Computed values

formula	symmetry	case	theory	remark	p-orbital spin population in the atom's PAW sphere [electrons]
wurtzite AlN	P6_3mc, #186	hydrogen–vacancy complex (H(i)–V(Al)), charge 0, spin 1, about Cs symmetry, nucleus: N with 3 Al at 1.83 to 1.84 Å, 3.35 Å from the atom with the most spin	HSE06	-	0.158
β-Si3N4	P6_3/m, #176	substitutional phosphorus on the silicon site, charge 0, spin 1/2, about C1 symmetry, nucleus: N with 1 P at 1.67 Å and 2 Si at 1.74 to 1.76 Å, 1.67 Å from the atom with the most spin	HSE06	this charge is never the stable one	0.037
monoclinic HfO2	P21/c	Mn on Hf's site, charge 0, spin 3/2, about C1 symmetry, nucleus: O with 1 Mn at 1.93 Å and 2 Hf at 2.14 to 2.19 Å, 1.93 Å from the atom with the most spin	HSE06	-	-0.030
quartz (SiO2)	P3_221, #154	vacancy–vacancy complex (V(Si)–V(O)), charge -1, spin 1/2, about C1 symmetry, nucleus: O with 1 Si at 1.60 Å, 2.43 Å from the atom with the most spin	HSE06	-	0.391
theta-Al2O3	-	vacancy–vacancy complex (V(O)–V(Al)), charge 0, spin 1/2, on the Al site with 4 O at a mean 1.77 Å and the O site with 3 Al at a mean 1.83 Å, about Cs symmetry, nucleus: O with 4 Al at 1.81 to 2.03 Å, 2.61 Å from the atom with the most spin, mean of 2 alike	HSE06	-	0.025
beta-Ga2O3	C2/m	Co on Ga's site, charge +1, spin 1/2, on the Ga site with 6 O at a mean 2.00 Å, about Cs symmetry, nucleus: O with 1 Co at 1.90 Å and 3 Ga at 1.90 to 2.13 Å, 1.9 Å from the atom with the most spin	HSE06	-	-0.032
wurtzite ZnO	-	nitrogen interstitial, charge +1, spin 1, about Cs symmetry, nucleus: N with 1 O at 1.25 Å and 2 Zn at 2.07 Å, part of the defect and with the most spin	HSE06	-	0.796
InGaZnO4	P2/m	Si on Ga's site next to interstitial O, Ga and Zn ordered in rows, charge 0, spin 1/2, about C1 symmetry, nucleus: O with 2 Ga at 1.86 to 2.10 Å and 2 Zn at 1.93 to 2.01 Å, 4.61 Å from the atom with the most spin	HSE06	this charge is never the stable one	0.020
cubic Y2O3	Ia-3, #206	hydrogen interstitial, charge 0, spin 1/2, about C3 symmetry, nucleus: O with 4 Y at 2.26 to 2.32 Å and 1 H at 2.51 Å, 2.51 Å from the atom with the most spin, mean of 3 alike	HSE06	this charge is never the stable one	0.044
MgO	Fm-3m	vacancy of Mg next to a vacancy of O, charge +1, spin 1/2, about C4v symmetry, nucleus: O with 6 Mg at 2.08 to 2.14 Å, 2.95 Å from the atom with the most spin, mean of 4 alike	HSE06	-	0.025
hexagonal La2O3	-	hydrogen–vacancy complex (H(i)–V(O)), charge -2, spin 3/2, on the O site with 4 La at a mean 2.39 Å, about C3v symmetry, nucleus: O with 6 La at 2.68 to 2.83 Å, 6.52 Å from the atom with the most spin, mean of 3 alike	HSE06	the ground state is unsure	0.004
Si2N2O	Cmc21	Al on Si's site, charge +1, spin 1, about C1 symmetry, nucleus: N with 2 Si at 1.76 to 1.77 Å and 1 Al at 1.90 Å, with the most spin, mean of 2 alike	HSE06	-	0.490
m-ZrO2	-	substitutional silicon on the zirconium site, charge +1, spin 1/2, about C1 symmetry, nucleus: O with 1 Si at 1.62 Å and 2 Zr at 2.17 to 2.19 Å, 2.73 Å from the atom with the most spin	HSE06	-	0.013
diamond cubic Si	Fd-3m, #227	oxygen–nitrogen complex (O(i)–N(Si)), charge 0, spin 1/2, about C1 symmetry, nucleus: N with 3 Si at 1.79 to 1.85 Å, part of the defect, 3.21 Å from the atom with the most spin	HSE06	-	0.022
HfZrO4	Pc, #7	hydrogen–vacancy complex (H(i)–V(O)), polar orthorhombic phase, Hf and Zr in alternate (001) planes, charge -2, spin 1/2, on the O site with 1 Hf and 2 Zr at a mean 2.11 Å, about C1 symmetry, nucleus: O with 2 Hf at 2.02 to 2.08 Å and 1 Zr at 2.15 Å, 3.24 Å from the atom with the most spin	HSE06	-	0.019
4H-SiC	P63mc	B on Si's site next to O on C's site, 4H polytype, charge 0, spin 1/2, on the hexagonal site of C and the quasi-cubic site of Si, about Cs symmetry, nucleus: O with 3 Si at 1.83 to 1.85 Å, part of the defect, 2.79 Å from the atom with the most spin	HSE06	-	0.004